Within HSE06, an P-for-Si substitution at a Si dangling bond with three N back-bonds near the interface of Si₃N₄ on polar Al₀.₂₅Ga₀.₇₅N surfaces (5.1 Å inside the a-Si₃N₄ layer, measured from interface 2 with the N-face (0001̄) of Al₀.₂₅Ga₀.₇₅N) (remark: one site in one model; not checked against measurements) is found to have a passivation reaction energy (negative if exothermic) exchanging atoms with black P and Si (Fermi level at mid-gap of Al0.25Ga0.75N) of -0.22 eV.